mooihoekite Cu9Fe9S16 by PBEsol+DMFT at 600 K with a fixed double counting → magnetic-ion contribution to the states at the poorer edge of the DMFT gap (0 if there is no gap or a wide band sets it) 0.00 %, mean long-time local moment on iron in dynamical mean-field theory 2.78 Bohr magnetons
tetragonal In2GeS (#122) by HSE06 → theoretical smallest valence-to-conduction band separation at the same k-point 0.62 eV